Calculated properties

## ScNiAl<sub>2</sub> in No. 63
phonons alone in PBEsol, at 300 K results
mean free path of electrons at 300 K: 9.2 nm

## Sc<sub>2</sub>RuPt in No. 225
phonons alone in PBEsol, at 300 K results
mean free path of electrons at 300 K: 56.7 nm

## CsThAu<sub>4</sub> in No. 191
phonons alone in PBEsol, at 300 K results
mean free path of electrons at 300 K: 9.1 nm

## NbTc<sub>2</sub>Ge in No. 225
phonons alone in PBEsol, at 300 K results
mean free path of electrons at 300 K: 7.2 nm

## Li2CuSi2 in I41/amd
phonons alone in PBEsol, at 300 K results
mean free path of electrons at 300 K: 15.3 nm

## breithauptite (nickel monoantimonide)
phonons alone in PBEsol, at 300 K results
mean free path of electrons at 300 K: 12.2 nm

## YPd6Pb in Fm-3m
phonons alone in PBEsol, at 300 K results
mean free path of electrons at 300 K: 24.9 nm

## RuPtBe2 in Fm-3m
phonons alone in PBEsol, at 300 K results
mean free path of electrons at 300 K: 7.3 nm

## Ac<sub>4</sub>Sb<sub>3</sub>Br in No. 221
phonons alone in PBEsol, at 300 K results
mean free path of electrons at 300 K: 7.0 nm

## ordered PaAs<sub>0.5</sub>P<sub>0.5</sub> in No. 166
phonons alone in PBEsol, at 300 K results
mean free path of electrons at 300 K: 15.8 nm

## V<sub>2</sub>Mo<sub>2</sub>Os in No. 166
phonons alone in PBEsol, at 300 K results
mean free path of electrons at 300 K: 8.5 nm

## HfZnAl<sub>2</sub> in No. 123
phonons alone in PBEsol, at 300 K results
mean free path of electrons at 300 K: 22.9 nm

## Rh<sub>2</sub>IrSn<sub>3</sub> in No. 38
phonons alone in PBEsol, at 300 K results
mean free path of electrons at 300 K: 27.3 nm

## ThSbAs in No. 129
phonons alone in PBEsol, at 300 K results
mean free path of electrons at 300 K: 14.6 nm

## LuRh<sub>2</sub>Sn in No. 139
phonons alone in PBEsol, at 300 K results
mean free path of electrons at 300 K: 13.4 nm

## PdGaO<sub>2</sub> in No. 166
phonons alone in PBEsol, at 300 K results
mean free path of electrons at 300 K: 50.4 nm

## Nb<sub>3</sub>Re in No. 123
phonons alone in PBEsol, at 300 K results
mean free path of electrons at 300 K: 14.2 nm

## PtTl in No. 194
phonons alone in PBEsol, at 300 K results
mean free path of electrons at 300 K: 22.0 nm

## ordered LiIn<sub>0.5</sub>Ga<sub>0.5</sub> in No. 216
phonons alone in PBEsol, at 300 K results
mean free path of electrons at 300 K: 13.3 nm

## SrMg4Zn in Cmcm
phonons alone in PBEsol, at 300 K results
mean free path of electrons at 300 K: 14.1 nm

## TaRe2Al in Fm-3m
phonons alone in PBEsol, at 300 K results
mean free path of electrons at 300 K: 6.5 nm

## Pt<sub>3</sub>HgTl<sub>2</sub> in No. 191
phonons alone in PBEsol, at 300 K results
mean free path of electrons at 300 K: 11.2 nm

## NiAl2 in Fm-3m
phonons alone in PBEsol, at 300 K results
mean free path of electrons at 300 K: 14.8 nm

## thorium digermanide in No. 65
phonons alone in PBEsol, at 300 K results
mean free path of electrons at 300 K: 6.9 nm